DFT results

When an O atom (bonded to 1 In and 2 Ga; 3.40 Å from the defect) at an O vacancy holding one H (charge -1; as H on metal; the missing O was bonded to 1 In, 2 Ga and 1 Zn; nearest metals In at 1.6 Å, Ga at 2.0 Å, Ga at 2.1 Å, Zn at 2.7 Å and Ga at 3.5 Å) in amorphous In-Ga-Zn oxide (In:Ga:Zn = 2:3:1) is calculated with LAK on r2SCAN geometries (remark: such values missed their lab check; a learned potential made the glass; it may ionize in a larger cell; metals trap two of the electrons, and in HSE06 such forms are almost never as stable as charge +1), the quadrupole coupling C_Q of ¹⁷O is 4.42 MHz.

We ran LAK on r2SCAN geometries on an O atom (bonded to 1 Ga and 3 Zn; 3.12 Å from the defect) at an O vacancy holding one H (charge +1; as H on metal; the missing O was bonded to 1 Ga and 3 Zn; nearest metals Zn at 1.7 Å, Zn at 2.1 Å, Zn at 2.2 Å, Ga at 3.0 Å and Zn at 3.4 Å) in amorphous Ga-Zn oxide (Ga:Zn = 1:5) (remark: such values missed their lab check; a learned potential made the glass; the sign means little, as η is near 1) and found that its quadrupole coupling C_Q of ¹⁷O is -0.83 MHz.

When an O atom (bonded to 4 Zn; 3.44 Å from the defect) at interstitial H (charge +1; as a hydroxyl; nearest metals Zn at 2.4 Å, In at 2.7 Å, In at 2.7 Å, Zn at 2.9 Å and Zn at 3.0 Å) in In-Ga-Zn oxide (amorphous, 2:1:3 metal atomic ratio) is calculated with DFT-r2SCAN (remark: such values missed their lab check; a learned potential made the glass), the quadrupole coupling C_Q of ¹⁷O is -2.38 MHz and the field-gradient asymmetry η is 0.59.

We ran LAK on r2SCAN geometries on an O atom (bonded to 2 In and 1 Ga; 3.34 Å from the defect) at interstitial H (charge -1; as H on metal; nearest metals Zn at 1.7 Å, In at 2.0 Å, Ga at 3.0 Å, In at 3.3 Å and Zn at 3.4 Å) in In-Ga-Zn oxide (amorphous, 3:2:1 metal atomic ratio) (remark: such values missed their lab check; a learned potential made the glass; usually not the lowest form at this charge; includes a lasting rearrangement of the glass) and found that its quadrupole coupling C_Q of ¹⁷O is 5.64 MHz.

When an O atom (bonded to 3 Ga; to 1 In and 3 Ga without the defect; 2.95 Å from the defect) at an O vacancy (charge +2; the missing O was bonded to 2 Ga and 1 Zn; nearest metals Ga at 2.3 Å, Zn at 2.4 Å, Ga at 2.6 Å, Ga at 3.5 Å and Ga at 3.6 Å) in amorphous In-Ga-Zn oxide (In:Ga:Zn = 1:4:1) is calculated with LAK on r2SCAN geometries (remark: such values missed their lab check; a learned potential made the glass), the quadrupole coupling C_Q of ¹⁷O is 4.42 MHz.

We ran DFT-r2SCAN on an O atom (bonded to 1 In and 2 Ga; to 2 Ga and 1 Zn without the defect; 3.03 Å from the defect) at interstitial H (charge +1; as a hydroxyl; nearest metals Ga at 2.5 Å, Zn at 2.5 Å, Zn at 2.6 Å, In at 2.8 Å and Ga at 3.0 Å) in In-Ga-Zn oxide (amorphous, 1:2:1 metal atomic ratio) (remark: such values missed their lab check; a learned potential made the glass) and found that its quadrupole coupling C_Q of ¹⁷O is 5.93 MHz and its field-gradient asymmetry η is 0.67.

When an O atom (bonded to 1 In and 2 Ga; 3.01 Å from the defect) at an O vacancy (charge 0; the missing O was bonded to 2 Ga and 1 Zn; nearest metals Ga at 1.5 Å, Ga at 1.7 Å, Zn at 2.1 Å, Ga at 3.2 Å and In at 3.5 Å) in In-Ga-Zn oxide (amorphous, 10:1:1 metal atomic ratio) is calculated with LAK on r2SCAN geometries (remark: such values missed their lab check; a learned potential made the glass; it may ionize in a larger cell), the quadrupole coupling C_Q of ¹⁷O is 6.43 MHz.

We ran HSE06 on r2SCAN geometries on an O atom (bonded to 3 In at 2.07 to 2.16 Å) in amorphous In-Zn mixed oxide with a molar In-to-Zn ratio of 2:1 (defect-free quenched configuration #8) (remark: such values missed their lab check; a learned potential made the glass) and found that its quadrupole coupling C_Q of ¹⁷O is 4.14 MHz.

When an O atom (bonded to 2 In and 1 Zn at 1.91 to 2.02 Å) in In-Ga-Zn oxide (amorphous, 5:1:3 metal atomic ratio) (defect-free quenched configuration #5) is calculated with HSE06 on r2SCAN geometries (remark: such values missed their lab check; a learned potential made the glass), the quadrupole coupling C_Q of ¹⁷O is 6.00 MHz.

We ran DFT-r2SCAN on an O atom (bonded to 4 In at 2.10 to 2.26 Å) in amorphous In-Zn mixed oxide with a molar In-to-Zn ratio of 5:1 (defect-free quenched configuration #7) (remark: such values missed their lab check; a learned potential made the glass) and found that its quadrupole coupling C_Q of ¹⁷O is 2.60 MHz and its field-gradient asymmetry η is 0.47.

We ran DFT-r2SCAN on an O atom (bonded to 3 Ga; 2.84 Å from the defect) at an O vacancy (charge +2; the missing O was bonded to 3 Ga and 1 Zn; nearest metals Zn at 2.3 Å, Ga at 2.4 Å, Ga at 2.5 Å, Ga at 2.6 Å and Ga at 3.2 Å) in amorphous Ga-Zn oxide (Ga:Zn = 5:1) (remark: such values missed their lab check; a learned potential made the glass; includes a lasting rearrangement of the glass) and found that its quadrupole coupling C_Q of ¹⁷O is 5.42 MHz and its field-gradient asymmetry η is 0.45.

When an O atom (bonded to 2 Ga and 1 Zn; 3.98 Å from the defect) at interstitial H (charge +1; as a hydroxyl; nearest metals Zn at 2.3 Å, Zn at 2.4 Å, Ga at 2.5 Å, Zn at 2.5 Å and Zn at 2.5 Å) in amorphous Ga-Zn mixed oxide with a molar Ga-to-Zn ratio of 1:2 is calculated with LAK on r2SCAN geometries (remark: such values missed their lab check; a learned potential made the glass), the quadrupole coupling C_Q of ¹⁷O is 5.38 MHz.